Calculations on the (1 -1 0) ordered Mg0.5Cd0.5As4 surface (space group P-1) with r2SCAN+rVV10 yield a specific surface energy of 0.7 J/m2.
With DFT (r2SCAN), we obtain for a (1 0 1) slab of cobalt nickel aluminum silicide (Co3NiAlSi3) (space group Pm) a specific surface energy of 2.0 J/m2.